First-principles data

ωB97M-V//ωB97X-D3(BJ) gives gaseous Cr(CO)4(PF3)⁺ (doublet, cation of: tetracarbonyl(trifluorophosphine)chromium) (remark: a ground state's spin is unsure) an electronic energy of the S = 3/2 state relative to the S = 1/2 state of -0.02 eV.
B2GP-PLYP-D3(BJ)//ωB97X-D3(BJ) predicts that gaseous Ni(OH)(hfac)⁻ (doublet, anion of: (hexafluoroacetylacetonato)(hydroxo)nickel) has an electronic energy of the S = 3/2 state relative to the S = 1/2 state of 0.74 eV.
ωB97M-V//ωB97X-D3(BJ) gives gaseous Fe(C6H6)(C4H6)⁻ (doublet, anion of: (benzene)(butadiene)iron) (remark: the ion is at best metastable) an electronic energy of the S = 3/2 state relative to the S = 1/2 state of 0.35 eV.
r2SCAN-D4//ωB97X-D3(BJ) gives gaseous NiH(dmamp)⁺ (doublet, cation of: (1-dimethylamino-2-methyl-2-propoxo)hydridonickel) an electronic energy of the S = 3/2 state relative to the S = 1/2 state of 0.41 eV.
B2GP-PLYP-D3(BJ)//ωB97X-D3(BJ) gives gaseous Ni(Me-amd)2⁺ (doublet, cation of: bis(N,N'-dimethylacetamidinato)nickel) (remark: spin-contaminated; an electronic state is unsure) an electronic energy of the S = 3/2 state relative to the S = 1/2 state of 0.51 eV.